MACE-MPA-0 (machine-learned potential) run on SnPb3S4 in Amm2, neutral sulfur-on-lead antisite (site 1 of 2), vs. pure elements, 24 atoms/cell (remark: doubtful: it includes the strain energy of another functional's geometry) finished: formation energy = 2.16 eV
r²SCAN run on MnGdCsSe3 in Cmcm, neutral selenium vacancy (next to 2 Mn), vs. pure elements, 36 atoms/cell (remark: not the ground state; doubtful: it includes the strain energy of another functional's geometry) finished: formation energy = 4.61 eV
HSE06 run on VAg3F8 in C222, neutral silver vacancy (2-fold site), vs. pure elements, 36 atoms/cell (remark: doubtful: it includes the strain energy of another functional's geometry) finished: formation energy = 1.21 eV
PET-MAD-S 1.6 (machine-learned potential) run on Au2CuZn4 in R-3m, neutral Cu-on-Zn antisite (13-fold site), 28-atom cell, from the pure elements finished: formation energy = 0.43 eV
r2SCAN+D3(BJ) run on Sn4GeSe10 in P-3m1, neutral Li interstitial, 45-atom cell, from the pure elements finished: formation energy = -1.80 eV
HSE06 run on Cu2PdSn in Pmn21, neutral Pd-on-Sn antisite, 32-atom cell, from the pure elements (remark: doubtful: it includes the strain energy of another functional's geometry) finished: formation energy = 0.28 eV
PBEsol run on Pd6TaHf in P6_3/mmc, neutral palladium-on-tantalum antisite, vs. pure elements, 48 atoms/cell finished: formation energy = 0.40 eV
PBEsol run on GeSiCSn in I2_12_12_1, neutral silicon-on-carbon antisite, vs. pure elements, 32 atoms/cell finished: formation energy = -0.09 eV
PET-OMAD-S (machine-learned potential) run on Zn3Au4Ni in P4/mmm, neutral gold vacancy (next to 6 Au, 4 Ni and 4 Zn), vs. pure elements, 32 atoms/cell finished: formation energy = 1.05 eV
PBEsol run on Al3Ga2BAs6 in Cm, neutral gallium self-interstitial, vs. pure elements, 72 atoms/cell finished: formation energy = 1.14 eV
PBEsol run on Zn5Pt6Zr in C2/m, neutral platinum vacancy (next to 4 Pt, 7 Zn and 1 Zr), vs. pure elements, 36 atoms/cell finished: formation energy = 1.86 eV
mBEEF run on TiHf6N7 in R-3, neutral titanium-on-hafnium antisite, vs. pure elements, 28 atoms/cell (remark: doubtful: it includes the strain energy of another functional's geometry) finished: formation energy = 0.14 eV
SevenNet-0+D3(BJ) (machine-learned potential) run on AlGa6As7 in C2, neutral interstitial fluorine, vs. pure elements, 56 atoms/cell finished: formation energy = -2.14 eV
HSE06 run on AgAu2Pd6 in C2/m, neutral silver vacancy, vs. pure elements, 36 atoms/cell (remark: doubtful: it includes the strain energy of another functional's geometry) finished: formation energy = 1.47 eV
r²SCAN run on TaZrSi in P4/nmm, neutral tantalum vacancy, vs. pure elements, 24 atoms/cell finished: formation energy = 2.33 eV
r2SCAN+D3(BJ)-ATM run on BiAcNa2Se4 in P2/m, neutral sodium-on-bismuth antisite, vs. pure elements, 32 atoms/cell finished: formation energy = 1.04 eV
r²SCAN run on Pt2S2SeTe in P3m1, neutral sulfur vacancy (site 4 of 4), vs. pure elements, 36 atoms/cell (remark: doubtful: it includes the strain energy of another functional's geometry) finished: formation energy = 1.20 eV
optB88-vdW run on Sr4Hf3TiO12 in P-1, neutral Sr vacancy (8-fold site), 40-atom cell, from the pure elements (remark: doubtful: it includes the strain energy of another functional's geometry) finished: formation energy = 9.45 eV
PET-OMat-S+D3(BJ) (machine-learned potential) run on InGa2TeSe2 in P1, neutral Te vacancy (next to 3 Ga), 36-atom cell, from the pure elements finished: formation energy = 2.03 eV
HSE06 run on In2Al2AsSb3 in P-4m2, neutral Al vacancy, 32-atom cell, from the pure elements (remark: doubtful: it includes the strain energy of another functional's geometry) finished: formation energy = 3.56 eV
PET-OMat-S (machine-learned potential) run on CrIr5 in Amm2, neutral Cr vacancy, 36-atom cell, Cr-rich finished: formation energy = 2.56 eV
PBEsol run on Ba4ScBi3O12 in Im-3m, neutral Sc-on-Bi antisite, 40-atom cell, from the pure elements finished: formation energy = -6.27 eV
r²SCAN run on TiNiAl2 in P4/mmm, neutral Ti-on-Al antisite, 32-atom cell, from the pure elements finished: formation energy = 0.90 eV
PBEsol run on In8Te3Se4S in Pm, neutral sulfur-on-tellurium antisite (site 1 of 3), vs. pure elements, 32 atoms/cell (remark: doubtful: it includes the strain energy of another functional's geometry) finished: formation energy = -0.48 eV
r²SCAN run on ZrTiCSe in P-6m2, neutral Se vacancy (next to 6 Zr), 32-atom cell, from the pure elements finished: formation energy = 3.72 eV
MACE-MPA-0 (machine-learned potential) run on Al2ZnPtCa in I4mm, neutral platinum vacancy, vs. pure elements, 25 atoms/cell finished: formation energy = 2.82 eV
PBEsol run on UPd2Al3 in P6/mmm, neutral Pd-on-U antisite, 36-atom cell, from the pure elements (remark: not the ground state) finished: formation energy = 0.55 eV
r²SCAN run on Au7Ni in Fm-3m, neutral nickel vacancy, 32-atom supercell, Ni-rich conditions finished: formation energy = -0.03 eV
r²SCAN run on Zn3MgS2Te2 in Pm, neutral zinc vacancy (site 2 of 3), vs. pure elements, 32 atoms/cell finished: formation energy = 2.82 eV
r²SCAN run on Cu3CsS2 in P-3m1, neutral sulfur vacancy, vs. pure elements, 36 atoms/cell finished: formation energy = 3.27 eV
MS-B86bl run on V3C2Si in P6_3/mmc, neutral vanadium vacancy (6-fold site), vs. pure elements, 48 atoms/cell (remark: doubtful: it includes the strain energy of another functional's geometry) finished: formation energy = 4.49 eV
r²SCAN run on In3Ti5 in Cmmm, neutral indium self-interstitial, 32-atom supercell, In-rich conditions finished: formation energy = 3.45 eV